{"formula": "freestanding (110)-oriented rutile TiO2 (P42/mnm) film 6 cation layers thick", "case": "bare", "xc": "one-shot HSE06 on r2SCAN+rVV10 orbitals and geometries", "remark": "not checked against measurements; these methods wrongly put other TiO2 phases below rutile", "energy difference ΔE relative to the bulk tetragonal rutile (P42/mnm) phase [meV per cation]": 98.2}
{"formula": "alpha-quartz SiO2", "sg": "P3221, No. 154", "case": "H–C complex (H_i–C_O), charge 0, spin 1/2, about C1 symmetry, nucleus: O with 2 Si at 1.61 to 1.62 Å, 2.85 Å from the atom with the most spin", "xc": "r2SCAN on HSE06 geometries", "remark": "in a test radical the isotropic part was over 25% off the all-electron value", "¹⁷O A_iso [MHz]": -3.50, "oxygen-17 anisotropic hyperfine constant b, defined by A∥ = a + 2b [MHz]": -4.05}